Computed values

compound, symmetry, method, result
NaHf2VF11, C2/m, r²SCAN+U, largest atomic magnetic moment 2.28 μ_B; μ0M 0.00 T; energy gain of the FM state over the most stable alternative spin configuration -1 meV per magnetic atom
Cs2LiScCl6, P-3m1, r²SCAN+rVV10, magnetic moment per atom 0.00 Bohr magnetons per atom